When monoclinic CuO is calculated with r2SCAN+U, the energy lowering from the most stable collinear to a spiral spin structure is 0.0 meV per magnetic atom, the twist rate of the spin spiral is 0 ° per nm and the deviation from collinearity of the nearest mutually rotated spins in the spin spiral is 0.00 °.
We ran r2SCAN+U on the mercury scandium chromium fluoride HgSc8Cr8F48 (F-43m) and found that its formation energy per atom is -3.57 eV atom⁻¹.
We ran r2SCAN on intermetallic Hf3Pd4Bi4 (P-43m) and found that its volume is 24.1 Å^3/atom.
When the copper zinc gallium sulfide CuZnGaS3 (C2221) (temperature: 300, carriers: electrons, doping: 19) is calculated with AMSET in r2SCAN with spin-orbit coupling, the AMSET electron drift mobility at T = 300 K is 410 cm²/Vs, the AMSET-predicted Seebeck coefficient α at 300 K for 10¹⁹ cm⁻³ electron doping is -122 μV K⁻¹ and the (S²σ)_max (n-type, T = 300 K, AMSET) is 6.1 μW/(cm K²).
When distorted inverse spinel VCuLiO4 is calculated with r2SCAN, the formation energy per atom is -2.03 eV atom⁻¹.
When Nb3V2Te4 (C2/m) is calculated with PBEsol, the modulus of rigidity is 50 GPa and the E is 128 GPa.
When MnPdGe (Pnma) is calculated with r2SCAN, the crystal density is 8.38 g/cm^3, the ΔE vs. competing phases is 21 meV/atom, the atomisation energy per atom is 4.12 eV atom⁻¹ and the electronic DOS g(EF) is 0.46 per eV per atom.
When Mn2SiSe4 olivine is calculated with r2SCAN+rVV10, the volume is 22.5 Å^3/atom.